## radium yttrium molybdenum oxide Ra2YMoO6 in Fm-3m
DFT-PBEsol results
volume: 14.9 Å³ per atom

## wurtzite MgO in P63mc
DFT-r2SCAN results
mean lattice thermal conductivity at 300 K: 111.5 W/(m K)
lattice thermal conductivity across the c axis at 300 K: 103.0 W/(m K)
lattice thermal conductivity along the c axis at 300 K: 128.3 W/(m K)
mean lattice thermal conductivity at 300 K with a single isotope of each element: 124.1 W/(m K)
measured: MgO (Fm-3m): thermal conductivity = 37.7 W/(m K) (298 K), thermal conductivity = 34.3 W/(m K) (ceramic, 293 K, 3-7% porosity), thermal conductivity = 38 W/(m K) (polycrystal, 311 K, spectroscopically pure)

## strontium calcium gallium nitride Sr2CaGaN3 in P4/mmm, [110], [001] shear strain component = +3.6%
DFT-HSE06 results
calculated smallest direct gap: 0.405 eV
energy relative to the unstrained cell: 2.193 meV/atom
shear stress: 1.058 GPa

## Ta2V3Fe intermetallic in R-3m
DFT-PBEsol results
lowest optical phonon at the zone centre (negative if imaginary): 143.7 cm⁻¹